Simulation summary

alpha-quartz silicon(IV) oxide (P3$_{2}$21, #154), sulfur substituting for oxygen complexed with fluorine substituting for oxygen, charge 0, spin 1/2, about C1 symmetry, nucleus: Si with 2 O at 1.62 to 1.64 Å and 1 S at 2.11 Å, with the most spin | HSE06 (remark: this charge is never the stable one) | ∫(ρ↑ − ρ↓) dV over the atom's Voronoi cell 0.592 electrons | integrated s spin density inside the atomic PAW sphere 0.115 electrons | p-projected spin magnetization within the atom's PAW sphere 0.167 electrons | integrated d spin density inside the atomic PAW sphere 0.014 electrons
hexagonal lanthanum sesquioxide, germanium substituting for lanthanum, charge -2, spin 1/2, about C1 symmetry, nucleus: Ge with 2 O at 1.94 to 1.98 Å and 1 La at 3.25 Å, part of the defect and with the most spin | HSE06 (remark: this charge is never the stable one) | ∫(ρ↑ − ρ↓) dV over the atom's Voronoi cell 0.498 electrons | integrated s spin density inside the atomic PAW sphere -0.003 electrons | p-projected spin magnetization within the atom's PAW sphere 0.231 electrons | integrated d spin density inside the atomic PAW sphere 0.003 electrons
polar orthorhombic hafnium(IV) oxide (Pca2$_{1}$, #29), scandium substituting for hafnium complexed with fluorine substituting for oxygen, charge -1, spin 1/2, on the O site with 3 Hf at a mean 2.10 Å, about C1 symmetry, nucleus: Hf with 6 O at 2.06 to 2.34 Å and 1 F at 2.32 Å, with the most spin | r2SCAN on HSE06 geometries (remark: this charge is never the stable one; the electron may be partly the host's own) | ∫(ρ↑ − ρ↓) dV over the atom's Voronoi cell 0.229 electrons
2H-aluminium nitride, titanium substituting for aluminum complexed with silicon substituting for aluminum, charge 0, spin 1, about C1 symmetry, nucleus: Ti with 4 N at 2.06 to 2.18 Å, part of the defect and with the most spin | PBEsol on HSE06 geometries | ∫(ρ↑ − ρ↓) dV over the atom's Voronoi cell 1.426 electrons
4H-carborundum (P6$_{3}$mc, #186), nitrogen substituting for carbon complexed with magnesium substituting for silicon, 4H polytype, charge +1, spin 1, on the hexagonal site of C and the quasi-cubic site of Si, about Cs symmetry, nucleus: Si with 4 C at 1.87 to 1.90 Å, 1.87 Å from the atom with the most spin, mean of 2 alike | PBEsol on HSE06 geometries | ∫(ρ↑ − ρ↓) dV over the atom's Voronoi cell 0.012 electrons
β-trisilicon tetranitride, palladium substituting for silicon, charge 0, spin 1, about C1 symmetry, nucleus: Si with 4 N at 1.68 to 1.74 Å, 3.07 Å from the atom with the most spin | HSE06 (remark: the ground state is unsure) | ∫(ρ↑ − ρ↓) dV over the atom's Voronoi cell 0.011 electrons | integrated s spin density inside the atomic PAW sphere -0.001 electrons | integrated d spin density inside the atomic PAW sphere 0.007 electrons
tetragonal strontium titanium trioxide (I4/mcm, #140), iridium substituting for titanium, charge +1, spin 1, about C1 symmetry, nucleus: Ir with 6 O at 1.88 to 1.98 Å, part of the defect and with the most spin | PBEsol on HSE06 geometries (remark: some of the distortion may be the host's own) | ∫(ρ↑ − ρ↓) dV over the atom's Voronoi cell 0.979 electrons
cubic indium monophosphide (F$\bar{4}$3m, #216), vacant phosphorus site complexed with carbon substituting for phosphorus, charge +1, spin 1/2, about Cs symmetry, nucleus: In with 4 P at 2.55 to 2.59 Å, 4.11 Å from the atom with the most spin, mean of 2 alike | DD-PBE0 on HSE06 geometries (remark: this charge is never the stable one) | ∫(ρ↑ − ρ↓) dV over the atom's Voronoi cell 0.009 electrons
zinc-blende gallium monophosphide, niobium substituting for gallium, charge +1, spin 1/2, about D2d symmetry, nucleus: P with 4 Ga at 2.35 to 2.36 Å, 4.55 Å from the atom with the most spin, mean of 4 alike | DD-PBE0 on HSE06 geometries | ∫(ρ↑ − ρ↓) dV over the atom's Voronoi cell 0.003 electrons
ordered Hf$_{0.5}$Zr$_{0.5}$O$_{2}$ (Pc, #7), strontium substituting for hafnium complexed with strontium substituting for hafnium, polar orthorhombic phase, Hf and Zr in alternate (001) planes, charge -1, spin 1/2, about C1 symmetry, nucleus: Hf with 7 O at 2.04 to 2.28 Å, 3.11 Å from the atom with the most spin | DD-PBE0 on HSE06 geometries (remark: this charge is never the stable one) | ∫(ρ↑ − ρ↓) dV over the atom's Voronoi cell -0.004 electrons
monoclinic gallium sesquioxide, iron substituting for gallium complexed with fluorine substituting for oxygen, charge +1, spin 5/2, on the O site with 3 Ga at a mean 1.91 Å and the Ga site with 6 O at a mean 2.00 Å, about C1 symmetry, nucleus: Fe with 5 O at 1.93 to 2.10 Å and 1 F at 2.19 Å, part of the defect and with the most spin | r2SCAN on HSE06 geometries | ∫(ρ↑ − ρ↓) dV over the atom's Voronoi cell 4.196 electrons
wurtzite GaN (P63mc), Mn on Ga's site next to a vacancy of Ga, charge -3, spin 2, about Cs symmetry, nucleus: Mn with 4 N at 1.83 to 2.07 Å, part of the defect and with the most spin | PBEsol on HSE06 geometries (remark: may be spin-contaminated) | ∫(ρ↑ − ρ↓) dV over the atom's Voronoi cell 3.621 electrons
HfSiO4 (I41/amd), La on Hf's site next to P on Si's site, charge +1, spin 1/2, about C2v symmetry, nucleus: P with 4 O at 1.53 to 1.54 Å, part of the defect, 5.31 Å from the atom with the most spin | DD-PBE0 on HSE06 geometries | ∫(ρ↑ − ρ↓) dV over the atom's Voronoi cell 0.000 electrons
disilicon dinitride oxide (Cmc2$_{1}$, #36), vanadium substituting for silicon, charge -2, spin 3/2, about C1 symmetry, nucleus: Si with 1 O at 1.64 Å and 3 N at 1.65 to 1.75 Å, 3.1 Å from the atom with the most spin | HSE06 | ∫(ρ↑ − ρ↓) dV over the atom's Voronoi cell 0.009 electrons | integrated s spin density inside the atomic PAW sphere 0.003 electrons | p-projected spin magnetization within the atom's PAW sphere 0.003 electrons | integrated d spin density inside the atomic PAW sphere 0.002 electrons
c-elemental silicon, substitutional tellurium complexed with substitutional tin, charge +1, spin 1/2, about C3v symmetry, nucleus: Si with 3 Si at 2.33 to 2.34 Å and 1 Te at 2.63 Å, with the most spin, mean of 3 alike | DD-PBE0 on HSE06 geometries (remark: probably depends on the cell's size) | ∫(ρ↑ − ρ↓) dV over the atom's Voronoi cell 0.089 electrons
cubic yttrium sesquioxide, vacant oxygen site complexed with germanium substituting for yttrium, charge 0, spin 1/2, on the Y site with 6 O at a mean 2.28 Å, about C1 symmetry, nucleus: Y with 5 O at 2.16 to 2.35 Å, 3.68 Å from the atom with the most spin | HSE06 (remark: this charge is never the stable one) | ∫(ρ↑ − ρ↓) dV over the atom's Voronoi cell 0.058 electrons | integrated s spin density inside the atomic PAW sphere 0.002 electrons | p-projected spin magnetization within the atom's PAW sphere 0.013 electrons | integrated d spin density inside the atomic PAW sphere 0.015 electrons | f-orbital spin population in the atom's PAW sphere 0.001 electrons
wurtzite ZnO (P63mc), Cu on Zn's site next to Na on Zn's site, charge -1, spin 1/2, about Cs symmetry, nucleus: Cu with 4 O at 1.86 to 2.00 Å, part of the defect and with the most spin | HSE06 | ∫(ρ↑ − ρ↓) dV over the atom's Voronoi cell 0.782 electrons | integrated s spin density inside the atomic PAW sphere 0.008 electrons | p-projected spin magnetization within the atom's PAW sphere 0.008 electrons | integrated d spin density inside the atomic PAW sphere 0.754 electrons
m-zirconium(IV) oxide, niobium substituting for zirconium complexed with carbon substituting for oxygen, charge 0, spin 1/2, on the O site with 4 Zr at a mean 2.21 Å, about C1 symmetry, nucleus: Zr with 6 O at 2.04 to 2.29 Å and 1 C at 2.38 Å, 2.38 Å from the atom with the most spin | HSE06 (remark: this charge is never the stable one) | ∫(ρ↑ − ρ↓) dV over the atom's Voronoi cell 0.072 electrons | integrated s spin density inside the atomic PAW sphere 0.011 electrons | p-projected spin magnetization within the atom's PAW sphere 0.007 electrons | integrated d spin density inside the atomic PAW sphere 0.040 electrons | f-orbital spin population in the atom's PAW sphere 0.001 electrons
zinc-blende gallium monoarsenide, zinc substituting for gallium complexed with a gallium-on-arsenic antisite, charge 0, spin 1/2, about Cs symmetry, nucleus: Ga with 3 Ga at 2.40 to 2.50 Å, part of the defect and with the most spin | HSE06 (remark: probably depends on the cell's size) | ∫(ρ↑ − ρ↓) dV over the atom's Voronoi cell 0.228 electrons | integrated s spin density inside the atomic PAW sphere -0.004 electrons | p-projected spin magnetization within the atom's PAW sphere 0.201 electrons | integrated d spin density inside the atomic PAW sphere 0.010 electrons
tetragonal rutile tin(IV) oxide, vacant tin site complexed with antimony substituting for tin, charge -2, spin 1/2, about C1 symmetry, nucleus: Sn with 6 O at 1.93 to 2.12 Å, 2.09 Å from the atom with the most spin | DD-PBE0 on HSE06 geometries (remark: not fully relaxed) | ∫(ρ↑ − ρ↓) dV over the atom's Voronoi cell -0.005 electrons
zinc-blende Si$_{0.5}$Ge$_{0.5}$ (F$\bar{4}$3m, #216), nickel substituting for silicon, an ordered alloy, charge -2, spin 1, about C3v symmetry, nucleus: Ge with 1 Ni at 2.33 Å and 3 Si at 2.37 Å, 2.33 Å from the atom with the most spin | r2SCAN on HSE06 geometries | ∫(ρ↑ − ρ↓) dV over the atom's Voronoi cell 0.000 electrons
boron nitride (F$\bar{4}$3m, #216), oxygen substituting for nitrogen complexed with carbon substituting for boron, charge -1, spin 1/2, about Cs symmetry, nucleus: C with 2 N at 1.43 Å and 1 B at 1.58 Å, part of the defect and with the most spin | r2SCAN on HSE06 geometries | ∫(ρ↑ − ρ↓) dV over the atom's Voronoi cell 0.670 electrons
diamond-cubic Ge (Fd-3m), Bi on Ge's site next to P on Ge's site, at the measured lattice, charge +1, spin 1/2, about Cs symmetry, nucleus: Bi with 3 Ge at 2.70 Å and 1 P at 2.76 Å, part of the defect, 2.76 Å from the atom with the most spin | HSE06 (remark: this charge is never the stable one) | ∫(ρ↑ − ρ↓) dV over the atom's Voronoi cell 0.126 electrons | integrated s spin density inside the atomic PAW sphere 0.063 electrons | p-projected spin magnetization within the atom's PAW sphere 0.031 electrons | integrated d spin density inside the atomic PAW sphere 0.003 electrons
anatase TiO2 (I41/amd), F on O's site next to Y on Ti's site, charge +1, spin 1/2, about C2v symmetry, nucleus: F with 2 Ti at 2.16 to 2.18 Å and 1 Y at 2.22 Å, part of the defect, 4.55 Å from the atom with the most spin | r2SCAN on HSE06 geometries (remark: a lower, rearranged state exists) | ∫(ρ↑ − ρ↓) dV over the atom's Voronoi cell -0.001 electrons
C (Fd-3m), Pt on C's site, charge -2, spin 1, about C3v symmetry, nucleus: Pt with 7 C at 1.89 to 2.52 Å, part of the defect and with the most spin | r2SCAN on HSE06 geometries (remark: the ground state is unsure) | ∫(ρ↑ − ρ↓) dV over the atom's Voronoi cell 0.583 electrons